Calculated properties

crystal, system, functional, change in entropy from reactants to products at 298 K and 1 bar [J/(mol K)], zero-point energy correction to the reaction enthalpy [kJ mol⁻¹]
the gas-phase abstraction BCl3 + H → BCl2 + HCl, -, ωB97X-D3(BJ), 53.0, 9.4
gas-phase reaction Hf(CH3O)3Cp + C6H5OH → Hf(OC6H5)(CH3O)2Cp + CH3OH, "second reactant: a molecular model of a phenolic hydroxyl; surface modeled: an oxidised carbon mask, or a resist", ωB97X-D3(BJ), -24.4, -0.6
homogeneous gas reaction Al(CH3)2Cl + SiCl2 → Al(SiCl2CH3)(CH3)Cl (bond insertion), -, ωB97X-D3(BJ), -154.9, 9.0
gas-phase ligand exchange between Ni(CH2CHCH2)Cp and Si2H6 to form NiHCp and CH2CHCH2SiH2SiH3, -, ωB97X-D3(BJ), 57.6, -6.0